Calculated properties

Calculations on trigonal Se2SnTe2Ti in P3m1 with HSE06+D3(BJ) yield a bulk elastic modulus of 40 GPa.